Relaxed structures from a DFT study of the ligand transfer F* + In(CH3)3 → CH3* + InF(CH3)2, which hands CH3 to a top Ga atom (originally bonded to 5 F) on GaF3(01-12) at its fivefold site

They can include metastable forms and reference structures, such as a clean host or a free molecule. Learned potentials proposed many of the starting structures, and made any amorphous part.

A slab (C3F144Ga48H9In), relaxed in r2SCAN+rVV10 with the first 56 atoms held:
205
Lattice="14.2072 0 0 0.9766 14.1736 0 0 0 27.5" pbc="T T F"
F 6.819 0.623 6
F 13.922 0.623 6
F 3.511 4.167 6.001
F 10.614 4.166 6
F 7.306 7.71 6
F 14.411 7.71 6
F 3.999 11.253 6
F 11.103 11.253 6
F 2.131 0.551 7.268
F 9.235 0.551 7.268
F 4.355 1.89 7.332
F 11.459 1.89 7.331
F 5.927 4.095 7.269
F 13.031 4.095 7.268
F 1.047 5.433 7.332
F 8.151 5.433 7.331
F 2.62 7.638 7.269
F 9.723 7.638 7.268
F 4.843 8.977 7.332
F 11.947 8.977 7.331
F 6.415 11.182 7.269
F 13.519 11.181 7.269
F 1.536 12.52 7.332
F 8.639 12.52 7.331
Ga 0.254 0.226 7.605
Ga 7.357 0.226 7.605
Ga 4.05 3.77 7.606
Ga 11.153 3.77 7.605
Ga 0.742 7.313 7.606
Ga 7.846 7.313 7.605
Ga 4.538 10.857 7.605
Ga 11.642 10.857 7.605
Ga 3.792 0.278 8.02
Ga 10.896 0.278 8.02
Ga 0.484 3.821 8.02
Ga 7.588 3.821 8.02
Ga 4.28 7.365 8.02
Ga 11.384 7.365 8.02
Ga 0.973 10.908 8.02
Ga 8.076 10.908 8.02
F 7.137 2.047 8.249
F 14.241 2.047 8.249
F 2.252 3.317 8.225
F 9.355 3.317 8.225
F 3.829 5.591 8.25
F 10.933 5.591 8.249
F 6.048 6.86 8.226
F 13.151 6.86 8.225
F 7.626 9.134 8.249
F 14.729 9.134 8.25
F 2.74 10.403 8.225
F 9.844 10.403 8.225
F 4.318 12.678 8.249
F 11.421 12.678 8.249
F 6.536 13.947 8.225
F 13.639 13.947 8.225
F 4.58 3.433 9.457
F 11.671 3.444 9.463
F 1.22 7.038 9.532
F 8.381 6.986 9.454
F 5.068 10.532 9.462
F 12.161 10.54 9.468
F 1.752 14.069 9.46
F 8.854 14.078 9.467
F 3.417 0.878 9.71
F 10.514 0.878 9.709
F 7.213 4.426 9.709
F 14.315 4.409 9.71
F 3.907 7.988 9.697
F 11.038 7.976 9.712
F 7.7 11.517 9.708
F 14.806 11.488 9.717
F 2.465 4.411 10.849
F 4.838 5.775 10.834
F 6.271 7.979 10.815
F 2.953 11.508 10.847
F 5.766 0.885 10.86
F 12.865 0.888 10.854
F 1.013 2.228 10.854
F 8.112 2.247 10.876
F 9.563 4.43 10.859
F 11.91 5.787 10.867
F 8.608 9.34 10.864
F 10.048 11.528 10.856
F 5.296 12.872 10.876
F 12.394 12.879 10.876
F 13.386 7.991 10.98
F 1.506 9.314 10.968
Ga 0.464 0.462 11.208
Ga 7.57 0.471 11.215
Ga 4.268 4.011 11.198
Ga 11.373 4.014 11.214
Ga 8.066 7.56 11.197
Ga 4.75 11.092 11.21
Ga 11.853 11.1 11.221
Ga 0.977 7.539 11.376
Ga 4.531 7.552 11.438
Ga 4.022 0.471 11.478
Ga 11.125 0.478 11.478
Ga 0.72 3.997 11.476
Ga 7.822 4.024 11.475
Ga 11.624 7.566 11.482
Ga 1.204 11.098 11.486
Ga 8.31 11.11 11.474
F 2.215 0.053 11.829
F 9.314 0.061 11.833
F 3.742 2.302 11.838
F 10.827 2.304 11.834
F 6.014 3.602 11.829
F 13.111 3.579 11.825
F 7.531 5.853 11.836
F 2.766 7.077 11.813
F 9.802 7.143 11.807
F 4.252 9.377 11.847
F 11.304 9.399 11.837
F 6.502 10.689 11.826
F 13.595 10.7 11.847
F 0.905 12.935 11.821
F 8.016 12.937 11.845
F 0.413 5.798 11.856
F 0.088 1.095 12.979
F 7.196 1.111 12.989
F 10.99 4.638 12.985
F 3.901 4.659 12.966
F 7.686 8.206 12.966
F 4.385 11.731 12.984
F 11.461 11.753 12.984
F 4.563 0.124 13.236
F 11.652 0.139 13.24
F 1.253 3.58 13.217
F 8.351 3.682 13.238
F 5.154 7.197 13.167
F 12.105 7.201 13.227
F 0.771 8.045 13.187
F 1.781 10.842 13.225
F 8.836 10.77 13.239
F 2.484 1.04 14.447
F 4.877 2.437 14.441
F 1.566 5.863 14.372
F 10.066 8.143 14.396
F 3.102 8.172 14.425
F 6.752 11.68 14.442
F 13.839 11.748 14.444
F 9.567 1.037 14.466
F 11.933 2.443 14.481
F 13.364 4.542 14.488
F 6.271 4.579 14.458
F 8.659 5.987 14.485
F 12.414 9.558 14.484
F 2.053 13.092 14.484
F 9.126 13.08 14.507
Ga 4.471 4.231 14.641
Ga 8.288 7.793 14.638
F 5.397 9.548 14.559
Ga 0.673 0.705 14.665
Ga 7.768 0.708 14.675
Ga 11.558 4.246 14.678
Ga 12.052 11.349 14.667
Ga 4.951 11.356 14.673
Ga 4.81 7.764 14.973
Ga 4.276 0.695 15.083
Ga 11.376 0.682 15.098
Ga 0.985 4.218 15.053
Ga 8.074 4.225 15.092
Ga 1.268 7.678 15.064
Ga 11.856 7.771 15.08
Ga 1.432 11.328 15.075
Ga 8.551 11.31 15.092
F 6.639 7.319 15.335
F 13.61 7.265 15.303
F 0.894 9.575 15.306
F 6.129 0.256 15.381
F 13.232 0.257 15.37
F 0.532 2.364 15.439
F 7.603 2.382 15.444
F 2.87 3.773 15.393
F 9.908 3.775 15.382
F 4.327 5.937 15.388
F 11.345 5.904 15.432
F 8.106 9.448 15.434
F 3.332 10.88 15.396
F 10.4 10.904 15.38
F 11.873 13.017 15.447
F 4.801 13.023 15.452
F 11.024 1.24 16.713
F 3.948 1.279 16.695
F 0.688 4.69 16.715
F 7.681 4.796 16.701
F 4.66 8.201 16.747
F 11.408 8.316 16.68
F 8.147 11.825 16.71
F 1.168 11.914 16.704
H 2.442 6.528 16.933
C 1.787 7.404 16.948
H 2.252 8.345 17.243
H 0.911 7.188 17.554
H 5.52 5.199 17.745
H 3.813 4.643 17.838
C 4.606 5.198 18.34
In 3.981 7.207 18.618
H 3.323 9.766 18.999
H 4.809 4.732 19.303
C 3.622 8.991 19.703
H 4.531 9.297 20.218
H 2.83 8.836 20.433

A slab (C3F144Ga48H9In), relaxed in r2SCAN+rVV10 with the first 56 atoms held:
205
Lattice="14.2072 0 0 0.9766 14.1736 0 0 0 27.5" pbc="T T F"
F 6.819 0.623 6
F 13.922 0.623 6
F 3.511 4.167 6.001
F 10.614 4.166 6
F 7.306 7.71 6
F 14.411 7.71 6
F 3.999 11.253 6
F 11.103 11.253 6
F 2.131 0.551 7.268
F 9.235 0.551 7.268
F 4.355 1.89 7.332
F 11.459 1.89 7.331
F 5.927 4.095 7.269
F 13.031 4.095 7.268
F 1.047 5.433 7.332
F 8.151 5.433 7.331
F 2.62 7.638 7.269
F 9.723 7.638 7.268
F 4.843 8.977 7.332
F 11.947 8.977 7.331
F 6.415 11.182 7.269
F 13.519 11.181 7.269
F 1.536 12.52 7.332
F 8.639 12.52 7.331
Ga 0.254 0.226 7.605
Ga 7.357 0.226 7.605
Ga 4.05 3.77 7.606
Ga 11.153 3.77 7.605
Ga 0.742 7.313 7.606
Ga 7.846 7.313 7.605
Ga 4.538 10.857 7.605
Ga 11.642 10.857 7.605
Ga 3.792 0.278 8.02
Ga 10.896 0.278 8.02
Ga 0.484 3.821 8.02
Ga 7.588 3.821 8.02
Ga 4.28 7.365 8.02
Ga 11.384 7.365 8.02
Ga 0.973 10.908 8.02
Ga 8.076 10.908 8.02
F 7.137 2.047 8.249
F 14.241 2.047 8.249
F 2.252 3.317 8.225
F 9.355 3.317 8.225
F 3.829 5.591 8.25
F 10.933 5.591 8.249
F 6.048 6.86 8.226
F 13.151 6.86 8.225
F 7.626 9.134 8.249
F 14.729 9.134 8.25
F 2.74 10.403 8.225
F 9.844 10.403 8.225
F 4.318 12.678 8.249
F 11.421 12.678 8.249
F 6.536 13.947 8.225
F 13.639 13.947 8.225
F 4.582 3.433 9.456
F 11.674 3.444 9.464
F 1.215 7.035 9.533
F 8.377 6.989 9.459
F 5.065 10.535 9.462
F 12.16 10.539 9.468
F 1.754 14.066 9.456
F 8.856 14.079 9.466
F 3.414 0.881 9.708
F 10.513 0.882 9.708
F 7.218 4.423 9.711
F 14.301 4.42 9.703
F 3.919 7.973 9.706
F 11.04 7.975 9.713
F 7.7 11.517 9.707
F 14.803 11.49 9.715
F 1.007 2.229 10.838
F 2.464 4.406 10.839
F 6.27 7.977 10.834
F 2.949 11.513 10.846
F 5.767 0.889 10.857
F 12.865 0.891 10.85
F 8.116 2.247 10.876
F 9.569 4.432 10.866
F 4.841 5.771 10.851
F 11.914 5.787 10.87
F 8.607 9.34 10.866
F 10.046 11.53 10.855
F 5.293 12.875 10.871
F 12.393 12.881 10.872
F 13.385 7.985 10.985
F 1.501 9.312 10.965
Ga 0.462 0.461 11.201
Ga 7.57 0.472 11.214
Ga 4.271 4.011 11.197
Ga 11.376 4.015 11.214
Ga 8.066 7.56 11.207
Ga 4.747 11.093 11.213
Ga 11.85 11.102 11.22
Ga 0.978 7.539 11.378
Ga 4.023 0.471 11.473
Ga 11.124 0.478 11.474
Ga 0.718 3.998 11.45
Ga 7.824 4.023 11.479
Ga 4.532 7.551 11.466
Ga 11.622 7.567 11.485
Ga 1.202 11.097 11.482
Ga 8.307 11.109 11.475
F 2.212 0.061 11.829
F 9.315 0.066 11.836
F 3.741 2.301 11.836
F 10.833 2.306 11.836
F 6.016 3.595 11.829
F 13.115 3.585 11.835
F 7.534 5.849 11.841
F 2.76 7.065 11.807
F 9.806 7.14 11.81
F 4.239 9.381 11.839
F 11.304 9.4 11.839
F 6.5 10.693 11.826
F 13.592 10.701 11.842
F 0.903 12.938 11.819
F 8.014 12.94 11.84
F 0.421 5.791 11.867
F 0.087 1.107 12.969
F 7.199 1.114 12.987
F 3.881 4.641 12.966
F 11.018 4.646 12.993
F 7.704 8.203 12.975
F 4.388 11.748 12.979
F 11.462 11.758 12.981
F 4.568 0.135 13.232
F 11.654 0.138 13.236
F 1.241 3.561 13.196
F 8.372 3.68 13.236
F 5.135 7.196 13.196
F 12.098 7.202 13.234
F 0.757 8.032 13.191
F 1.772 10.827 13.219
F 8.835 10.773 13.237
F 2.487 1.047 14.438
F 6.284 4.581 14.409
F 1.535 5.834 14.441
F 3.07 8.145 14.357
F 10.059 8.133 14.447
F 13.84 11.752 14.428
F 2.069 13.085 14.429
F 9.574 1.034 14.493
F 4.88 2.441 14.473
F 11.934 2.444 14.457
F 8.663 5.984 14.499
F 5.39 9.555 14.471
F 12.413 9.559 14.481
F 6.754 11.692 14.46
F 9.127 13.083 14.477
Ga 0.683 0.684 14.64
Ga 4.489 4.242 14.636
F 13.379 4.516 14.632
Ga 7.768 0.703 14.673
Ga 11.543 4.237 14.689
Ga 8.269 7.793 14.663
Ga 4.951 11.34 14.668
Ga 12.056 11.352 14.662
Ga 1.01 4.164 15.012
Ga 4.778 7.792 15.029
Ga 4.278 0.683 15.082
Ga 11.386 0.679 15.092
Ga 8.064 4.229 15.089
Ga 1.298 7.725 15.07
Ga 11.865 7.775 15.084
Ga 1.44 11.339 15.067
Ga 8.552 11.315 15.093
F 6.633 7.322 15.343
F 13.625 7.27 15.304
F 0.879 9.597 15.321
F 6.125 0.255 15.387
F 13.249 0.256 15.355
F 0.546 2.348 15.444
F 7.601 2.377 15.431
F 2.86 3.744 15.366
F 9.904 3.768 15.396
F 4.322 5.906 15.403
F 11.359 5.897 15.444
F 8.101 9.466 15.435
F 3.321 10.883 15.377
F 10.408 10.909 15.375
F 4.791 13.02 15.437
F 11.884 13.022 15.453
F 3.91 1.265 16.693
F 11.101 1.267 16.711
F 7.647 4.756 16.701
F 4.541 8.274 16.698
F 11.466 8.3 16.706
F 8.194 11.877 16.706
F 1.16 11.991 16.667
F 0.775 4.541 16.791
H 2.568 6.64 16.932
C 1.76 7.376 16.956
H 0.821 7.035 17.396
H 2.12 8.269 17.46
H 3.754 3.459 17.769
H 4.4 5.139 17.76
C 3.825 4.4 18.317
In 1.862 5.14 18.634
H 13.495 5.66 19.077
H 4.317 4.22 19.271
C 14.341 5.618 19.761
H 14.468 6.587 20.241
H 14.162 4.86 20.52

A slab (C3F144Ga48H9In), relaxed in r2SCAN+rVV10 with the first 56 atoms held:
205
Lattice="14.2072 0 0 0.9766 14.1736 0 0 0 27.5" pbc="T T F"
F 6.819 0.623 6
F 13.922 0.623 6
F 3.511 4.167 6.001
F 10.614 4.166 6
F 7.306 7.71 6
F 14.411 7.71 6
F 3.999 11.253 6
F 11.103 11.253 6
F 2.131 0.551 7.268
F 9.235 0.551 7.268
F 4.355 1.89 7.332
F 11.459 1.89 7.331
F 5.927 4.095 7.269
F 13.031 4.095 7.268
F 1.047 5.433 7.332
F 8.151 5.433 7.331
F 2.62 7.638 7.269
F 9.723 7.638 7.268
F 4.843 8.977 7.332
F 11.947 8.977 7.331
F 6.415 11.182 7.269
F 13.519 11.181 7.269
F 1.536 12.52 7.332
F 8.639 12.52 7.331
Ga 0.254 0.226 7.605
Ga 7.357 0.226 7.605
Ga 4.05 3.77 7.606
Ga 11.153 3.77 7.605
Ga 0.742 7.313 7.606
Ga 7.846 7.313 7.605
Ga 4.538 10.857 7.605
Ga 11.642 10.857 7.605
Ga 3.792 0.278 8.02
Ga 10.896 0.278 8.02
Ga 0.484 3.821 8.02
Ga 7.588 3.821 8.02
Ga 4.28 7.365 8.02
Ga 11.384 7.365 8.02
Ga 0.973 10.908 8.02
Ga 8.076 10.908 8.02
F 7.137 2.047 8.249
F 14.241 2.047 8.249
F 2.252 3.317 8.225
F 9.355 3.317 8.225
F 3.829 5.591 8.25
F 10.933 5.591 8.249
F 6.048 6.86 8.226
F 13.151 6.86 8.225
F 7.626 9.134 8.249
F 14.729 9.134 8.25
F 2.74 10.403 8.225
F 9.844 10.403 8.225
F 4.318 12.678 8.249
F 11.421 12.678 8.249
F 6.536 13.947 8.225
F 13.639 13.947 8.225
F 4.58 3.434 9.457
F 11.671 3.444 9.463
F 1.22 7.038 9.532
F 8.381 6.986 9.454
F 5.069 10.532 9.461
F 12.161 10.54 9.469
F 1.752 14.069 9.46
F 8.854 14.078 9.467
F 3.417 0.879 9.71
F 10.514 0.878 9.709
F 7.213 4.426 9.709
F 14.315 4.409 9.711
F 3.905 7.991 9.696
F 11.038 7.976 9.712
F 7.701 11.516 9.708
F 14.805 11.488 9.717
F 2.464 4.411 10.85
F 4.837 5.775 10.832
F 6.271 7.98 10.813
F 2.953 11.508 10.846
F 5.766 0.886 10.861
F 12.865 0.888 10.854
F 1.013 2.228 10.855
F 8.111 2.247 10.877
F 9.563 4.43 10.859
F 11.91 5.787 10.867
F 8.608 9.34 10.865
F 10.048 11.528 10.858
F 5.297 12.873 10.875
F 12.394 12.879 10.877
F 13.386 7.992 10.979
F 1.506 9.315 10.969
Ga 0.463 0.463 11.209
Ga 7.57 0.471 11.216
Ga 4.268 4.012 11.198
Ga 11.373 4.014 11.214
Ga 8.066 7.56 11.197
Ga 4.75 11.093 11.209
Ga 11.854 11.1 11.222
Ga 0.976 7.539 11.376
Ga 4.53 7.553 11.434
Ga 4.021 0.472 11.477
Ga 11.125 0.478 11.479
Ga 0.719 3.997 11.477
Ga 7.822 4.024 11.475
Ga 11.624 7.566 11.482
Ga 1.204 11.098 11.486
Ga 8.31 11.11 11.476
F 2.215 0.053 11.828
F 9.314 0.061 11.834
F 3.742 2.302 11.838
F 10.827 2.304 11.834
F 6.013 3.603 11.829
F 13.11 3.579 11.826
F 7.53 5.853 11.835
F 2.765 7.077 11.81
F 9.802 7.143 11.807
F 4.252 9.378 11.845
F 11.304 9.4 11.838
F 6.502 10.691 11.827
F 13.596 10.701 11.848
F 0.905 12.936 11.821
F 8.016 12.937 11.846
F 0.412 5.798 11.856
F 0.087 1.094 12.979
F 7.196 1.11 12.99
F 10.989 4.639 12.985
F 3.9 4.661 12.967
F 7.686 8.206 12.964
F 4.384 11.736 12.981
F 11.462 11.753 12.986
F 4.563 0.127 13.235
F 11.651 0.14 13.241
F 1.253 3.581 13.218
F 8.35 3.682 13.238
F 5.155 7.191 13.16
F 12.106 7.201 13.227
F 0.769 8.045 13.186
F 1.781 10.845 13.226
F 8.836 10.771 13.241
F 2.482 1.041 14.443
F 4.872 2.44 14.445
F 1.567 5.864 14.374
F 10.067 8.143 14.396
F 3.101 8.169 14.415
F 6.753 11.683 14.443
F 9.565 1.037 14.467
F 11.932 2.444 14.482
F 13.363 4.543 14.485
F 6.27 4.579 14.455
F 8.66 5.986 14.479
F 5.398 9.549 14.531
F 12.412 9.559 14.485
F 13.839 11.749 14.454
F 2.052 13.093 14.488
F 9.12 13.08 14.517
Ga 4.469 4.236 14.643
Ga 8.289 7.791 14.637
Ga 0.671 0.707 14.666
Ga 7.766 0.71 14.678
Ga 11.557 4.247 14.678
Ga 12.051 11.35 14.669
Ga 4.951 11.356 14.668
Ga 4.811 7.767 14.96
Ga 4.272 0.697 15.083
Ga 11.374 0.683 15.099
Ga 0.984 4.22 15.055
Ga 8.072 4.227 15.091
Ga 1.269 7.678 15.064
Ga 11.857 7.771 15.08
Ga 1.434 11.328 15.077
Ga 8.548 11.308 15.096
F 6.638 7.318 15.33
F 13.611 7.266 15.305
F 0.894 9.575 15.303
F 6.125 0.26 15.384
F 13.231 0.259 15.372
F 0.533 2.365 15.441
F 7.603 2.385 15.446
F 2.869 3.78 15.399
F 9.906 3.777 15.382
F 4.333 5.942 15.396
F 11.346 5.905 15.433
F 8.105 9.445 15.433
F 3.336 10.876 15.394
F 10.398 10.906 15.384
F 4.799 13.023 15.448
F 11.871 13.019 15.448
F 11.023 1.241 16.713
F 3.936 1.277 16.694
F 0.678 4.693 16.715
F 7.676 4.802 16.699
F 4.664 8.241 16.723
F 11.407 8.317 16.681
F 8.135 11.806 16.717
F 1.181 11.905 16.711
H 2.475 6.559 16.941
C 1.794 7.413 16.948
H 2.23 8.369 17.241
H 0.922 7.175 17.553
H 5.507 5.3 17.815
H 3.805 4.749 17.959
C 4.605 5.322 18.429
In 3.992 7.343 18.634
H 3.267 9.9 18.863
H 4.827 4.891 19.403
C 3.674 9.204 19.596
H 4.626 9.584 19.964
H 2.979 9.1 20.427

A slab (CF143Ga48H3), relaxed in r2SCAN+rVV10 with the first 56 atoms held:
195
Lattice="14.2072 0 0 0.9766 14.1736 0 0 0 27.5" pbc="T T F"
F 6.819 0.623 6
F 13.922 0.623 6
F 3.511 4.167 6.001
F 10.614 4.166 6
F 7.306 7.71 6
F 14.411 7.71 6
F 3.999 11.253 6
F 11.103 11.253 6
F 2.131 0.551 7.268
F 9.235 0.551 7.268
F 4.355 1.89 7.332
F 11.459 1.89 7.331
F 5.927 4.095 7.269
F 13.031 4.095 7.268
F 1.047 5.433 7.332
F 8.151 5.433 7.331
F 2.62 7.638 7.269
F 9.723 7.638 7.268
F 4.843 8.977 7.332
F 11.947 8.977 7.331
F 6.415 11.182 7.269
F 13.519 11.181 7.269
F 1.536 12.52 7.332
F 8.639 12.52 7.331
Ga 0.254 0.226 7.605
Ga 7.357 0.226 7.605
Ga 4.05 3.77 7.606
Ga 11.153 3.77 7.605
Ga 0.742 7.313 7.606
Ga 7.846 7.313 7.605
Ga 4.538 10.857 7.605
Ga 11.642 10.857 7.605
Ga 3.792 0.278 8.02
Ga 10.896 0.278 8.02
Ga 0.484 3.821 8.02
Ga 7.588 3.821 8.02
Ga 4.28 7.365 8.02
Ga 11.384 7.365 8.02
Ga 0.973 10.908 8.02
Ga 8.076 10.908 8.02
F 7.137 2.047 8.249
F 14.241 2.047 8.249
F 2.252 3.317 8.225
F 9.355 3.317 8.225
F 3.829 5.591 8.25
F 10.933 5.591 8.249
F 6.048 6.86 8.226
F 13.151 6.86 8.225
F 7.626 9.134 8.249
F 14.729 9.134 8.25
F 2.74 10.403 8.225
F 9.844 10.403 8.225
F 4.318 12.678 8.249
F 11.421 12.678 8.249
F 6.536 13.947 8.225
F 13.639 13.947 8.225
F 4.578 3.445 9.463
F 11.668 3.436 9.457
F 1.214 7.048 9.543
F 8.383 6.994 9.467
F 5.068 10.539 9.462
F 12.156 10.529 9.473
F 1.748 14.068 9.459
F 8.854 14.081 9.467
F 3.418 0.88 9.709
F 10.513 0.875 9.71
F 7.217 4.434 9.707
F 14.314 4.406 9.709
F 3.937 7.969 9.712
F 10.986 8.026 9.676
F 7.709 11.516 9.709
F 14.796 11.478 9.717
F 11.898 5.787 10.81
F 2.947 11.512 10.836
F 5.768 0.891 10.859
F 12.858 0.886 10.853
F 1.008 2.227 10.851
F 8.118 2.252 10.872
F 2.464 4.417 10.856
F 9.565 4.436 10.854
F 4.847 5.779 10.86
F 6.287 7.991 10.874
F 13.382 7.995 10.937
F 8.619 9.34 10.874
F 10.053 11.512 10.865
F 5.3 12.877 10.872
F 12.386 12.871 10.888
F 1.496 9.307 10.994
Ga 0.462 0.461 11.209
Ga 7.568 0.477 11.217
Ga 4.268 4.018 11.213
Ga 11.369 4.007 11.204
Ga 8.076 7.563 11.217
Ga 4.745 11.098 11.214
Ga 11.856 11.094 11.223
Ga 0.974 7.537 11.414
Ga 11.625 7.568 11.372
Ga 4.021 0.475 11.479
Ga 11.122 0.477 11.48
Ga 0.721 3.995 11.477
Ga 7.82 4.026 11.471
Ga 4.532 7.553 11.482
Ga 1.205 11.099 11.485
Ga 8.304 11.114 11.48
F 2.213 0.051 11.823
F 9.312 0.059 11.83
F 3.741 2.305 11.835
F 10.82 2.305 11.837
F 6.021 3.603 11.831
F 13.101 3.579 11.811
F 14.591 5.794 11.842
F 7.551 5.859 11.845
F 2.758 7.07 11.823
F 9.838 7.155 11.82
F 4.234 9.386 11.832
F 6.504 10.69 11.824
F 13.59 10.69 11.845
F 0.893 12.934 11.812
F 8.018 12.942 11.844
F 11.33 9.373 11.864
F 0.08 1.086 12.974
F 7.205 1.126 12.989
F 3.906 4.653 12.983
F 10.998 4.66 12.974
F 7.827 8.219 13.012
F 11.446 11.703 13.002
F 4.384 11.752 12.975
F 12.133 7.137 13.128
F 4.573 0.147 13.234
F 11.637 0.115 13.238
F 1.243 3.584 13.214
F 8.367 3.691 13.232
F 5.166 7.213 13.201
F 0.682 7.993 13.225
F 1.771 10.843 13.22
F 8.848 10.789 13.244
F 3.081 8.159 14.327
F 2.476 1.032 14.43
F 11.965 2.424 14.427
F 13.346 4.588 14.411
F 1.505 5.872 14.385
F 8.711 6.017 14.415
F 5.407 9.568 14.414
F 6.75 11.711 14.434
F 13.795 11.677 14.424
F 9.571 1.048 14.461
F 4.856 2.461 14.478
F 6.281 4.577 14.475
F 2.033 13.08 14.466
F 9.129 13.102 14.498
Ga 0.67 0.694 14.663
Ga 7.769 0.734 14.682
Ga 11.581 4.209 14.653
Ga 4.46 4.261 14.68
Ga 8.26 7.774 14.725
F 12.308 9.498 14.681
Ga 4.943 11.335 14.668
Ga 12.024 11.37 14.696
Ga 11.937 7.646 14.865
Ga 4.773 7.812 15.038
F 10.14 8.095 14.957
Ga 4.265 0.694 15.087
Ga 11.382 0.689 15.094
Ga 0.975 4.22 15.066
Ga 8.086 4.247 15.072
Ga 1.436 11.311 15.08
Ga 8.518 11.35 15.086
Ga 1.389 7.684 15.172
F 0.88 9.565 15.277
F 13.223 0.238 15.356
F 6.132 0.281 15.383
F 0.507 2.357 15.411
F 2.837 3.791 15.403
F 9.944 3.79 15.357
F 4.327 5.947 15.412
F 11.387 5.917 15.436
F 6.634 7.301 15.368
F 8.103 9.472 15.413
F 3.314 10.878 15.377
F 10.383 10.927 15.413
F 4.795 13.014 15.424
F 7.627 2.411 15.451
F 11.866 13.034 15.472
F 13.52 7.392 15.593
F 3.909 1.249 16.697
F 11.037 1.302 16.687
F 0.488 4.658 16.684
F 7.823 4.896 16.666
F 4.597 8.431 16.659
F 1.078 11.939 16.669
F 8.164 11.852 16.714
C 1.806 7.383 17.043
H 2.551 6.6 17.158
H 2.197 8.311 17.455
H 0.898 7.082 17.558
